At the HSE06 hybrid DFT level, GdAgP₄O₁₂ [P2₁/c, monoclinic] shows a calculated E_g of 5.7 eV.
According to r2SCAN meta-GGA, Cu₃Si [Pmmn, orthorhombic] has a 11 component of the elastic stiffness tensor in Voigt notation of 284 GPa, a 12 component of the elastic stiffness tensor in Voigt notation of 118 GPa, a 13 component of the elastic stiffness tensor in Voigt notation of 121 GPa, a 22 component of the elastic stiffness tensor in Voigt notation of 242 GPa, a 23 component of the elastic stiffness tensor in Voigt notation of 119 GPa and a 33 component of the elastic stiffness tensor in Voigt notation of 237 GPa.
According to r2SCAN+rVV10, Ac₂IrTe [R3̄m, rhombohedral] has an absorption cross section per particle volume (C_abs/V) for a small sphere immersed in water, 400 to 700 nm of 11 μm²/μm³ and an absorption cross section per particle volume (C_abs/V) for a small sphere immersed in water, 700 to 1350 nm of 6.8 μm²/μm³.
According to r2SCAN+rVV10, Cs₂RbPaS₄ [P2/m, monoclinic] has a ΔH_f of -1.7 eV/atom.
According to r2SCAN+rVV10, Li₃Sm₃ZrSe₈ [R3̄m, rhombohedral] has a NN Zr–Se separation of 2.72 Å, a NN Li–Se separation of 2.80 Å and a NN Sm–Se separation of 2.88 Å.
According to r2SCAN meta-GGA, NiRhAs₆ [C2/m, monoclinic] has a bulk modulus B of 114 GPa.
According to r2SCAN meta-GGA, ScPd₄Sb [C2/m, monoclinic] has a L* (CIELAB colour) of 74, a CIELAB a* of 1, a colour coordinate b* of 0.00 and a chroma (C*_ab) of 1.
According to r2SCAN meta-GGA, double perovskite Ba₂SmSbO₆ has a principal EFG component V_zz at the Ba site of 0.00 ×10²¹ V/m², a principal EFG component V_zz at the Sm site of 0.00 ×10²¹ V/m², a principal EFG component V_zz at the Sb site of 0.00 ×10²¹ V/m², a principal EFG component V_zz at the O site of 5.98 ×10²¹ V/m², an electric field gradient asymmetry η at the oxygen nucleus of 0.00 and an O quadrupolar coupling constant C_Q (absolute value) of 3.70 MHz.
According to r2SCAN+rVV10, Cs3Sn4Cl12 [Im-3m] has an ω_p of 2.17 eV, a Fermi-surface rms average of v_F of 7.13 ×10⁵ m/s and a resistivity–mean free path product (ρλ) of 76.6 ×10⁻¹⁶ Ω m².
According to r2SCAN meta-GGA, Gd₃Ni [Pnma, orthorhombic] has a d ln M/d ln V of 0.23 and a bulk modulus under hydrostatic loading of 45.2 GPa.
At the r2SCAN + SOC level, Cs2TiI4F2 [C2/m] shows a spin splitting of the valence band of 0.00 meV, a valence-band spin-splitting strength α_v of 0.00 eV Å, a spin splitting Δ_CB of 0.00 meV and a linear spin-splitting coefficient of the conduction band of 0.00 eV Å.
At the r2SCAN meta-GGA level, NiSiAsP₂ [Cm, monoclinic] shows an elastic shear modulus of 62.8 GPa, a Young modulus of 159 GPa, a Poisson's coefficient ν of 0.27, a crystallographic density D_x of 4.55 g/cc, a bulk modulus under hydrostatic loading of 113 GPa and a universal anisotropy index (5G_V/G_R + K_V/K_R − 6) of 0.58.
According to r2SCAN meta-GGA, YCo₅Ge₃ [Cmcm, orthorhombic] has a ΔH_f of -0.3 eV/atom.
At the r2SCAN+rVV10 level, PbWO4I [C2/m] shows an avg. Bader vol. (Pb) of 22.3 Å³, an avg. Bader vol. (W) of 11.7 Å³, an avg. Bader vol. (O) of 17.6 Å³ and an avg. Bader vol. (I) of 42.9 Å³.
According to r2SCAN meta-GGA, ScTiGa2 [P4/mmm] has a NN Ti–Ga separation of 2.80 Å and a d_NN(Sc–Sc) of 2.91 Å.
According to r2SCAN+rVV10, C16H20Cl2CuN8O6 [P-1] has a 11 component of the elastic stiffness tensor in Voigt notation of 30.4 GPa, a 12 component of the elastic stiffness tensor in Voigt notation of 13.5 GPa, a 13 component of the elastic stiffness tensor in Voigt notation of 10.3 GPa, a 22 component of the elastic stiffness tensor in Voigt notation of 37.0 GPa, a 23 component of the elastic stiffness tensor in Voigt notation of 20.4 GPa and a 33 component of the elastic stiffness tensor in Voigt notation of 31.0 GPa.